First-principles data

| compound | space group | method | absorption cross section per unit volume of a small sphere in water from 400 to 700 nm [μm²/μm³] | absorption cross section per unit volume of a small sphere in water from 700 to 1350 nm [μm²/μm³] |
|---|---|---|---|---|
| GaSc2YO | P4/mmm | DFT (r2SCAN) | 18 | 4.5 |
| In6Au4K | P-6m2 | DFT (r2SCAN) | 14 | 2.4 |
| Al4Zn4Ba3 | I-43m | DFT (r2SCAN) | 16 | 6.0 |
| Al4Zn3PtSr2 | P-4m2 | DFT (r2SCAN) | 21 | 5.7 |
| Ni2InAs | Pbcm | DFT (r2SCAN) | 18 | 5.5 |
| fluorite-type Ga2Pt | - | DFT (r2SCAN) | 31 | 1.6 |
| Pd8GeTe2 | C2/m | DFT (r2SCAN) | 19 | 5.6 |
| Cu3AsS4 | I-42m | DFT (r2SCAN) | 8.9 | 6.5 |
| Li | Im-3m | DFT (r2SCAN) | 144 | 0.69 |
| Ga6MnTb2 | Fm-3m | DFT (r2SCAN) | 11 | 5.2 |
| Mg2Pd9Au | P4/mmm | DFT (r2SCAN) | 19 | 4.2 |
| Ba2SnN2 | Cmce | DFT (r2SCAN) | 7.6 | 6.2 |
| Al2GaPtLa | I4mm | DFT (r2SCAN) | 17 | 5.1 |
| Cu4PtHf | F-43m | DFT (r2SCAN) | 11 | 9.8 |
| AlSc2B2 | Cmmm | DFT (r2SCAN) | 14 | 7.6 |
| Al2Zn2Li5 | P-3m1 | DFT (r2SCAN) | 21 | 5.9 |